DFT results

1. NiAg2Cu2Ir2 (space group P1), Cm order with 46% unlike pairs: DFT-r2SCAN energy relative to the Cm order with 82% unlike pairs -95.47 meV/atom
2. YSO (space group P1, no. 1): DFT-HSE06 (remark: doubtful: it includes the strain energy of another functional's geometry) energy relative to the Cm order with 82% unlike pairs -137.5 meV/atom